Calculated properties

When the (110) Cu2CdSiS2Se2 surface (No. 42) (film 11.1 angstroms in thickness) is calculated with BEEF-vdW (remark: doubtful: it includes the strain energy of another functional's geometry), the surface energy is 0.56 J/m².

We ran vdW-DF-cx on O substituting for F in PdPbF6 (R-3) (1 in 24) and found that its net spin moment of the cell is 1 μB and its largest spin moment on one atom is 0.599 μB.

When the Na_Ca defect in dicalcium aluminate (Ca2Al2O5) (No. 46) (site fraction 1/8) is calculated with PBEsol (remark: doubtful: the moment doesn't fit the electron count, so bands are partly filled on this k-mesh), the net spin moment of the cell is 0.778 μB and the largest spin moment on one atom is 0.102 μB.

When the (100) face of mercury sulfide (HgS) (No. 59) (film 8.4 angstroms in thickness) is calculated with HSE06, the computed band gap is 1.72 eV. In experiments on bulk HgS (α (trigonal)), the band gap is 2.0 eV.